First-principles data

Ba3CaTa4Ir4 (I4mm) (ε_[100] = +2.4%, uniaxial) was studied in r2SCAN meta-GGA, where its volume per atom equals 26.8 Å³ per atom.

LaRhH6 (R-3m) was studied in r2SCAN+rVV10, where its ΔE_f equals -0.55 eV/atom.

Within DFT (PBEsol), PtAg3 (Pm-3m) ([001]–[110] shear strain: +1.2%) is found to have a DOS near E_F (about ±0.2 eV) of 0.296 states/eV per atom, a ⟨v_F⟩ of 8.214 10⁵ m/s, an E_strain of 0.408 meV per atom and a τ_shear of 0.730 GPa.

Within BLYP, NaSrSbCl6 (P312) is found to have a ΔE_f of -1.90 eV/atom.

Within r2SCAN meta-GGA, Cu6BiSbSe8 (Amm2) (remark: doubtful: the average over energy may be far from the value at the Fermi level itself, and can even change the other way) is found to have a DOS near E_F (about ±0.4 eV) of 0.547 states/eV per atom.

Ge2Si (I4/mmm) was studied in DFT (PBEsol), where its DOS near E_F (about ±0.2 eV) equals 0.440 states/eV per atom, its ⟨v_F⟩ equals 11.92 10⁵ m/s, its elastic constant C11 equals 67.24 GPa, its elastic constant C12 equals 69.55 GPa, its elastic constant C13 equals 63.03 GPa and its elastic constant C33 equals 80.50 GPa.

C4H4I2CdN2 (C2/c) was studied in HSE06+D3(BJ) (remark: doubtful: it includes the strain energy of another functional's geometry), where its ΔE_f equals -0.17 eV/atom.

Within PET-OMat-S (machine-learned potential), Be5Fe (F-43m) (ε_[001] = +3%, uniaxial) is found to have a volume per atom of 8.4 Å³ per atom.